Calculated properties

At the hybrid DFT (HSE06) level, a near-interface Ge dangling bond with two Si and one Ge back-bonds at SiO$_{2}$ on strain-relaxed Si$_{0.5}$Ge$_{0.5}$(001) (0.9 Å into the Si0.5Ge0.5 from interface 1, total charge +1, reaction: Ge-H + H on an anion → bare Ge + H2) (remark: one path at one site in one model; the reactants have a lower arrangement; this method missed its lab check) shows an energy of the initial structure minus the summed energies of a lone neutral dangling bond, a gas-phase H$_{2}$ molecule and a hole at the Si$_{0.5}$Ge$_{0.5}$ VB maximum of 0.18 eV.